Simulation summary

Ag6CuLiO4 (C2, No. 5) ((010) in-plane biaxial strain of +1%) was studied in PBE (remark: doubtful: the gap is so narrow that the bands may be crossed or inverted), where its calculated energy gap equals 0.03 eV.